[rev-vdW-DF2] reaction Mo((CH3)3CN)2(N(CH3)2)2* → Mo((CH3)3CN)(N(CH3)2)2* + (CH3)3CN* on Mo(321) precovered with 3.0 N(CH3)2 per nm², 1.67 nm² surface supercell (remark: the saddle has no imaginary mode on a rigid slab): Mo-N distance in the transition state (breaking bond) = 2.57 Å, net Bader charge on the adsorbate in the transition state = -2.06 e, zero-point correction to the forward barrier = 0.08 eV